First-principles data

ordered Ga0.75Al0.25N (space group Pmn21), gap: G0W0, wavelength: 589, thickness: 500 by DFT (r2SCAN) => calculated Kane energy parameter of the lowest vertical band-to-band transition 11.58 eV
F1 Nb1 O3 Sn1 (space group P21/c), gap: HSE06, wavelength: 589, thickness: 500 by DFT (r2SCAN) => calculated Kane energy parameter of the lowest vertical band-to-band transition 0.00 eV
MgZnScAlS5 (space group P3m1), gap: HSE06, wavelength: 589, thickness: 500 by DFT (r2SCAN) => calculated Kane energy parameter of the lowest vertical band-to-band transition 0.01 eV
FeO (space group Immm), gap: HSE06, wavelength: 589, thickness: 500 by r2SCAN+U => calculated Kane energy parameter of the lowest vertical band-to-band transition 0.00 eV
Ba2 Ga1 Te5 Y1 (space group Cmc21), gap: G0W0, wavelength: 589, thickness: 500 by DFT (r2SCAN) => calculated Kane energy parameter of the lowest vertical band-to-band transition 0.37 eV
Cs1 Ge1 H3 K4 N2 O3 (space group P1), gap: HSE06, wavelength: 589, thickness: 500 by DFT (r2SCAN) => calculated Kane energy parameter of the lowest vertical band-to-band transition 0.43 eV
fergusonite YNbO4 (space group C2/c), gap: HSE06, wavelength: 589, thickness: 500 by DFT (r2SCAN) => calculated Kane energy parameter of the lowest vertical band-to-band transition 0.63 eV
Ca1 F12 Si2 Sr1 (space group R-3m), gap: G0W0, wavelength: 157, thickness: 500 by DFT (r2SCAN) => calculated Kane energy parameter of the lowest vertical band-to-band transition 0.00 eV
Ge1 Na1 S4 Sc1 (space group C2/m), gap: G0W0, wavelength: 589, thickness: 500 by DFT (r2SCAN) => calculated Kane energy parameter of the lowest vertical band-to-band transition 0.02 eV
Br1 Hf1 I2 (space group C2/m), gap: HSE06, wavelength: 589, thickness: 500 by DFT (r2SCAN) => calculated Kane energy parameter of the lowest vertical band-to-band transition 0.02 eV